First-principles data

| Formula | Space group | Functional | Result |
|---|---|---|---|
| MnTbSi | P4/nmm | r2SCAN | electric field gradient (EFG) V_zz at manganese nuclei 0.13 ×10²¹ V/m²; Mn quadrupolar asymmetry parameter η_Q 0.00; Mn quadrupolar coupling constant C_Q (absolute value) 1.04 MHz; highest-frequency Mn NQR line 0.311 MHz; electric field gradient (EFG) V_zz at silicon nuclei 0.56 ×10²¹ V/m²; Si quadrupolar asymmetry parameter η_Q 0.00 |
| Ba2GaAl3 | Pmm2 | r2SCAN | average QTAIM atomic volume of Ba 30.6 Å3; average QTAIM atomic volume of Ga 37.5 Å3; average QTAIM atomic volume of Al 28.4 Å3 |